DFT results

- monoclinic Si3Te5Se (P2_1/c): r2SCAN volumetric mass density 4.47 g/cm^3, E_coh 3.26 eV atom⁻¹
- rhombohedral intermetallic Ra3Ba3IrAu (R3): r2SCAN volumetric mass density 5.58 g/cm^3, energy relative to competing phases -2 meV atom⁻¹, E_coh 2.96 eV atom⁻¹, D(EF) 0.36 per eV per atom
- monoclinic Na2PdC4 (sodium palladium carbide) (C2/m): HSE06 average volume per atom 15.6 Å3/atom
- rhombohedral SnP2Se3S3(0001) slab (R3): r2SCAN+rVV10 surface energy γ 0.14 J/m^2
- Co20Ga3B6 (Fm-3m): r2SCAN shear modulus G 82 GPa, Young's modulus (Y) 218 GPa
- cubic intermetallic Na5Cd12In12 (I-43m): r2SCAN average volume per atom 24.1 Å3/atom
- tetragonal YSe2 (yttrium selenide) (P4/nmm): vdW-DF-cx average volume per atom 22.4 Å3/atom
- InMoS2 (P-3m1): r2SCAN+rVV10 volumetric mass density 5.59 g/cm^3, energy relative to competing phases 37 meV atom⁻¹, E_coh 4.41 eV atom⁻¹, D(EF) 0.17 per eV per atom
- perovskite MnVO3: r2SCAN+U with independent particles and r2SCAN+U's gap, at long wavelengths independent-particle birefringence Δn in the long-wavelength limit 0.660, index of refraction n(λ → ∞) at the independent-particle level 3.04
- tetragonal Cd5OS4 (I-4m2): r2SCAN formation energy from the elements -0.85 eV atom⁻¹
- trigonal intermetallic TlPb2 (P-3m1): PBEsol calculated Eg 0.00 eV
- monoclinic LaV3O9 (lanthanum vanadium oxide) (P2_1/m): r2SCAN bulk modulus K 74 GPa